Simulation summary

Ta2Ru3Pd3 (space group Pmmm, orthorhombic)
functional: r2SCAN
ratio of absorption cross-section to particle volume for a small sphere suspended in water at wavelengths of 400 to 700 nm: 7.5 μm²/μm³
ratio of absorption cross-section to particle volume for a small sphere suspended in water at wavelengths of 700 to 1350 nm: 3.4 μm²/μm³

PdAg (space group I4_1/amd, tetragonal)
functional: r2SCAN
ratio of absorption cross-section to particle volume for a small sphere suspended in water at wavelengths of 400 to 700 nm: 20 μm²/μm³
ratio of absorption cross-section to particle volume for a small sphere suspended in water at wavelengths of 700 to 1350 nm: 5.1 μm²/μm³

NbRhIn (space group P6_3/mmc, hexagonal)
functional: r2SCAN
ratio of absorption cross-section to particle volume for a small sphere suspended in water at wavelengths of 400 to 700 nm: 11 μm²/μm³
ratio of absorption cross-section to particle volume for a small sphere suspended in water at wavelengths of 700 to 1350 nm: 3.5 μm²/μm³

Sc2Ni2Si3 (space group Cmcm, orthorhombic)
functional: r2SCAN
ratio of absorption cross-section to particle volume for a small sphere suspended in water at wavelengths of 400 to 700 nm: 14 μm²/μm³
ratio of absorption cross-section to particle volume for a small sphere suspended in water at wavelengths of 700 to 1350 nm: 4.9 μm²/μm³

Ta2Co3 (space group Fdd2, orthorhombic)
functional: r2SCAN
ratio of absorption cross-section to particle volume for a small sphere suspended in water at wavelengths of 400 to 700 nm: 9.7 μm²/μm³
ratio of absorption cross-section to particle volume for a small sphere suspended in water at wavelengths of 700 to 1350 nm: 3.0 μm²/μm³

Y2NiGe (space group P2_1/m, monoclinic)
functional: r2SCAN
ratio of absorption cross-section to particle volume for a small sphere suspended in water at wavelengths of 400 to 700 nm: 20 μm²/μm³
ratio of absorption cross-section to particle volume for a small sphere suspended in water at wavelengths of 700 to 1350 nm: 5.5 μm²/μm³

SrCa2Ag3 (space group P4/mmm)
functional: r2SCAN
ratio of absorption cross-section to particle volume for a small sphere suspended in water at wavelengths of 400 to 700 nm: 39 μm²/μm³
ratio of absorption cross-section to particle volume for a small sphere suspended in water at wavelengths of 700 to 1350 nm: 10 μm²/μm³

SrMgGaGe2 (space group I-4m2, tetragonal)
functional: r2SCAN
ratio of absorption cross-section to particle volume for a small sphere suspended in water at wavelengths of 400 to 700 nm: 9.7 μm²/μm³
ratio of absorption cross-section to particle volume for a small sphere suspended in water at wavelengths of 700 to 1350 nm: 6.0 μm²/μm³

A-site-ordered BaPrMn2O6
functional: r2SCAN+U
ratio of absorption cross-section to particle volume for a small sphere suspended in water at wavelengths of 400 to 700 nm: 14 μm²/μm³
ratio of absorption cross-section to particle volume for a small sphere suspended in water at wavelengths of 700 to 1350 nm: 23 μm²/μm³

TiTa3Cr8 (space group P3m1, trigonal)
functional: r2SCAN
ratio of absorption cross-section to particle volume for a small sphere suspended in water at wavelengths of 400 to 700 nm: 7.8 μm²/μm³
ratio of absorption cross-section to particle volume for a small sphere suspended in water at wavelengths of 700 to 1350 nm: 2.9 μm²/μm³

CoPt3Bi8 (space group P2/m)
functional: r2SCAN+rVV10
ratio of absorption cross-section to particle volume for a small sphere suspended in water at wavelengths of 400 to 700 nm: 11 μm²/μm³
ratio of absorption cross-section to particle volume for a small sphere suspended in water at wavelengths of 700 to 1350 nm: 3.8 μm²/μm³

Y2ScRhAl3Si2 (space group Amm2, orthorhombic)
functional: r2SCAN
ratio of absorption cross-section to particle volume for a small sphere suspended in water at wavelengths of 400 to 700 nm: 11 μm²/μm³
ratio of absorption cross-section to particle volume for a small sphere suspended in water at wavelengths of 700 to 1350 nm: 3.9 μm²/μm³

SrCaZnSi3 (space group Fmmm, orthorhombic)
functional: r2SCAN
ratio of absorption cross-section to particle volume for a small sphere suspended in water at wavelengths of 400 to 700 nm: 10 μm²/μm³
ratio of absorption cross-section to particle volume for a small sphere suspended in water at wavelengths of 700 to 1350 nm: 11 μm²/μm³

BaHfZn4 (space group P6/mmm, hexagonal)
functional: r2SCAN
ratio of absorption cross-section to particle volume for a small sphere suspended in water at wavelengths of 400 to 700 nm: 19 μm²/μm³
ratio of absorption cross-section to particle volume for a small sphere suspended in water at wavelengths of 700 to 1350 nm: 6.4 μm²/μm³

V2MnCo3Ga2 (space group Pn-3m, cubic)
functional: r2SCAN
ratio of absorption cross-section to particle volume for a small sphere suspended in water at wavelengths of 400 to 700 nm: 7.7 μm²/μm³
ratio of absorption cross-section to particle volume for a small sphere suspended in water at wavelengths of 700 to 1350 nm: 3.5 μm²/μm³

Ca2Cu3AuSn4 (space group P-4m2)
functional: r2SCAN
ratio of absorption cross-section to particle volume for a small sphere suspended in water at wavelengths of 400 to 700 nm: 21 μm²/μm³
ratio of absorption cross-section to particle volume for a small sphere suspended in water at wavelengths of 700 to 1350 nm: 5.5 μm²/μm³

TaFe4 (space group I4/m)
functional: r2SCAN
ratio of absorption cross-section to particle volume for a small sphere suspended in water at wavelengths of 400 to 700 nm: 11 μm²/μm³
ratio of absorption cross-section to particle volume for a small sphere suspended in water at wavelengths of 700 to 1350 nm: 5.1 μm²/μm³

Ca3MgAl3Ge2 (space group P-62m)
functional: r2SCAN
ratio of absorption cross-section to particle volume for a small sphere suspended in water at wavelengths of 400 to 700 nm: 14 μm²/μm³
ratio of absorption cross-section to particle volume for a small sphere suspended in water at wavelengths of 700 to 1350 nm: 4.2 μm²/μm³

HfRh2 (space group Cmmm, orthorhombic)
functional: r2SCAN
ratio of absorption cross-section to particle volume for a small sphere suspended in water at wavelengths of 400 to 700 nm: 11 μm²/μm³
ratio of absorption cross-section to particle volume for a small sphere suspended in water at wavelengths of 700 to 1350 nm: 5.0 μm²/μm³

LaNi6Si4 (space group P-6m2)
functional: r2SCAN
ratio of absorption cross-section to particle volume for a small sphere suspended in water at wavelengths of 400 to 700 nm: 16 μm²/μm³
ratio of absorption cross-section to particle volume for a small sphere suspended in water at wavelengths of 700 to 1350 nm: 7.0 μm²/μm³

MgFeRh (space group P4/nmm, tetragonal)
functional: r2SCAN
ratio of absorption cross-section to particle volume for a small sphere suspended in water at wavelengths of 400 to 700 nm: 13 μm²/μm³
ratio of absorption cross-section to particle volume for a small sphere suspended in water at wavelengths of 700 to 1350 nm: 4.9 μm²/μm³

ScNi8P2 (space group C2/m, monoclinic)
functional: r2SCAN
ratio of absorption cross-section to particle volume for a small sphere suspended in water at wavelengths of 400 to 700 nm: 19 μm²/μm³
ratio of absorption cross-section to particle volume for a small sphere suspended in water at wavelengths of 700 to 1350 nm: 4.6 μm²/μm³

SrMg2GeSi (space group I4mm, tetragonal)
functional: r2SCAN
ratio of absorption cross-section to particle volume for a small sphere suspended in water at wavelengths of 400 to 700 nm: 12 μm²/μm³
ratio of absorption cross-section to particle volume for a small sphere suspended in water at wavelengths of 700 to 1350 nm: 2.7 μm²/μm³

Ni7Ir (space group Fm-3m, cubic)
functional: r2SCAN
ratio of absorption cross-section to particle volume for a small sphere suspended in water at wavelengths of 400 to 700 nm: 11 μm²/μm³
ratio of absorption cross-section to particle volume for a small sphere suspended in water at wavelengths of 700 to 1350 nm: 3.2 μm²/μm³

URh6In (space group P4/mmm, tetragonal)
functional: r2SCAN
ratio of absorption cross-section to particle volume for a small sphere suspended in water at wavelengths of 400 to 700 nm: 9.6 μm²/μm³
ratio of absorption cross-section to particle volume for a small sphere suspended in water at wavelengths of 700 to 1350 nm: 3.2 μm²/μm³

Ca2RhPt3Sn4 (space group P-4m2, tetragonal)
functional: r2SCAN
ratio of absorption cross-section to particle volume for a small sphere suspended in water at wavelengths of 400 to 700 nm: 27 μm²/μm³
ratio of absorption cross-section to particle volume for a small sphere suspended in water at wavelengths of 700 to 1350 nm: 5.0 μm²/μm³

La2PdAg (space group P2_1/m, monoclinic)
functional: r2SCAN
ratio of absorption cross-section to particle volume for a small sphere suspended in water at wavelengths of 400 to 700 nm: 23 μm²/μm³
ratio of absorption cross-section to particle volume for a small sphere suspended in water at wavelengths of 700 to 1350 nm: 7.3 μm²/μm³

Ba2La4Sb3N2 (space group I4/mmm, tetragonal)
functional: r2SCAN+rVV10
ratio of absorption cross-section to particle volume for a small sphere suspended in water at wavelengths of 400 to 700 nm: 8.6 μm²/μm³
ratio of absorption cross-section to particle volume for a small sphere suspended in water at wavelengths of 700 to 1350 nm: 3.1 μm²/μm³

Sr3PdPt6B2 (space group R-3m, rhombohedral)
functional: r2SCAN
ratio of absorption cross-section to particle volume for a small sphere suspended in water at wavelengths of 400 to 700 nm: 20 μm²/μm³
ratio of absorption cross-section to particle volume for a small sphere suspended in water at wavelengths of 700 to 1350 nm: 4.2 μm²/μm³

VMoRh6 (space group P4/mmm)
functional: r2SCAN
ratio of absorption cross-section to particle volume for a small sphere suspended in water at wavelengths of 400 to 700 nm: 5.8 μm²/μm³
ratio of absorption cross-section to particle volume for a small sphere suspended in water at wavelengths of 700 to 1350 nm: 1.9 μm²/μm³

Ba3Ni4Ga2 (space group C2/m)
functional: r2SCAN
ratio of absorption cross-section to particle volume for a small sphere suspended in water at wavelengths of 400 to 700 nm: 22 μm²/μm³
ratio of absorption cross-section to particle volume for a small sphere suspended in water at wavelengths of 700 to 1350 nm: 6.3 μm²/μm³

CoTe2 (space group P-3m1)
functional: r2SCAN+rVV10
ratio of absorption cross-section to particle volume for a small sphere suspended in water at wavelengths of 400 to 700 nm: 18 μm²/μm³
ratio of absorption cross-section to particle volume for a small sphere suspended in water at wavelengths of 700 to 1350 nm: 6.4 μm²/μm³